HSE06 on r2SCAN geometries predicts that an O atom (bonded to 2 In and 1 Zn at 2.01 to 2.06 Å) in non-crystalline In–Ga–Zn oxide with [In]:[Ga]:[Zn] = 4:1:1 (defect-free quenched configuration #6) (remark: such values missed their lab check; a learned potential made the glass; the sign means little, as η is near 1) has a ¹⁷O quadrupolar coupling constant C_Q of -6.03 MHz. HSE06 on r2SCAN geometries predicts that a Zn atom (bonded to 4 O; 3.27 Å from the defect) at an O vacancy (charge 0; the missing O was bonded to 4 Zn; nearest metals Zn at 1.7 Å, Zn at 1.8 Å, Zn at 1.9 Å, Zn at 2.1 Å and Zn at 3.2 Å) in amorphous In-Zn-O with In:Zn = 1:5 (remark: such values missed their lab check; a learned potential made the glass; it may ionize in a larger cell) has a nuclear quadrupole coupling constant C_Q of ⁶⁷Zn of 30.0 MHz. harmonic transition-state theory on RPBE//rev-vdW-DF2 gives the reaction CH3CCC(CH3)O* → CH3CCCCH3* + O* on Co/Si-terminated CoSi2(110) (remark: the saddle has no imaginary mode on a rigid slab) a log10 k_f(200 °C) in s⁻¹ of 0.9, a log10 k_f(300 °C) in s⁻¹ of 2.8, a log10 k_f(400 °C) in s⁻¹ of 4.2, a log10 of the backward rate constant in site⁻¹ s⁻¹ at 300 °C and unit coverages of -4.7 and a log10 of the reactive sticking coefficient at 300 °C of -2.2. r2SCAN+rVV10 predicts that the reaction Hf-O + HBr → Hf-Br + H-O of one molecule with one Hf-O bond in amorphous HfSiO4 (at one 1.99 Å bond picked for a low transition state, with the attacked Hf bonded to 5 O, and the leaving O to 1 Si and 1 Hf at an angle of 109° to the bond) (remark: barely checked against measurements; a learned potential made the glass; probably about 0.2 eV too low, to judge by coupled cluster on molecules; the search is unsure in glasses with a metal; the attacked bond doesn't fully break) has a TS energy (relative to the isolated molecule and bare glass) of -0.22 eV and an E_a (from the molecule's lowest state next to the bond) of 0.30 eV. HISS + one-dimensional multiphonon theory with HSE06 coupling gives a Ti atom occupying a Si lattice site (TiSi) in disilicon dinitride oxide (Si₂N₂O) (Cmc2₁, No. 36) (M_tot = 2 μ_B at q = -2, M_tot = 1 μ_B at q = -3, metastable state at q = -2) (remark: one charge is never the lowest (negative U); the repulsion is overstated; such values missed their lab check badly, and real capture can be far faster) an electron capture cross section by direct multiphonon emission at room temperature for the defect in charge state -2 of 2.1e-24 cm². LC-ωPBE-D3(BJ)/SMD//B3LYP-D4 predicts that the aqueous oxidation of the Ge-Si bond of Ge(SiH3)3-SiH3 (a cluster model of SiGe) by H2O2 with HCl (3 further explicit waters, etchant at 1 mol/L, its parts already together, one-step oxidation) (remark: this method missed its lab check) has a free energy of the pre-reaction complex with respect to the isolated reactants at 25 °C of 32.4 kJ mol⁻¹, a ΔG‡ (separated-reactant reference), Ge-O and Si-O formation with Ge-Si and O-O rupture and H transfer, 25 °C of 160.4 kJ mol⁻¹ and a ΔG of the product complex vs. separated reactants (25 °C) of -404.2 kJ mol⁻¹. r2SCAN+rVV10 predicts that the reaction Si-H + HBr → Si-Br + H2 of one molecule with one Si-H bond in amorphous SiC:H with a hydrogen content of 42 at.% (simulation cell Si₄₀C₄₄H₆₀) (attacked site SiH_1C_1Si_2, representative 1.48 Å bond, leaving H bound to 1 Si) (remark: barely checked against measurements; the glass is a bond-switching model; other bonds change too; probably about 0.2 eV too low, to judge by coupled cluster on molecules; the highest of 2 saddles; the molecule is no longer intact at the start; a higher saddle may lie on the way) has an E_a (from the molecule's lowest state next to the bond) of 1.98 eV. ωB97M-V//ωB97X-D3(BJ) predicts that the gas-phase dissociative ionization e⁻ + SiF(NMe2) → SiF + NMe2⁺ (rearranged) + 2 e⁻ (remark: not checked against measurements) has a minimum energy thermochemically required for the reaction at 0 K of 9.97 eV.